Pd5Au3 [I4/mmm]; SevenNet-l3i5 (machine-learned potential); V/N: 16 Å3/atom
GaNi2As(100) surface [Pmn21], 5.2 Å film; LDA; near-Fermi-level density of states (DOS, window half-width ≈ 0.2 eV): 0.644 states/eV per atom